| Crystal | Space group | Case | Method | Remark | Result |
|---|---|---|---|---|---|
| Cu3Au-type Pt3In | - | Ti substitutional on In, 1 of 8 replaced | r²SCAN | doubtful | energy of substitution -2.39 eV |
| ScAu5 | P-62m | Ga substitutional on Au (next to 10 Au and 2 Sc), 1 of 30 replaced | GGA-PBEsol | - | DOS within ~0.4 eV of EF 0.478 states/eV per atom |
| TiAl8 | I4/mmm | (100) surface plane, 8.6 Å thick film | WC | doubtful: it includes the strain energy of another functional's geometry | surface energy σ 1.09 J/m2 |
| Fe3SnGe | R-3m | (10-11) surface plane, 4.2 Å thick film | r²SCAN | - | DOS within ~0.2 eV of EF 0.544 states/eV per atom; spin polarization P close to the Fermi level -28.86 %; largest local magnetic moment (spin contribution) 2.996 μB |
| PdV2S2Se4 | C2/m | - | DFT-LDA | doubtful: it includes the strain energy of another functional's geometry | formation enthalpy -0.68 eV/atom |
| BZrN2Cl | I-4m2 | (100) surface plane, 7.8 Å thick film | DFT-LDA | - | calculated bandgap 2.29 eV |
| LiNi2Cu9 | P-3m1 | - | r²SCAN | - | bulk modulus B0 153 GPa |
| TaPd2Au6 | C2/m | (100) surface plane, 11.7 Å thick film | MS-B86bl | - | calculated bandgap 0.00 eV |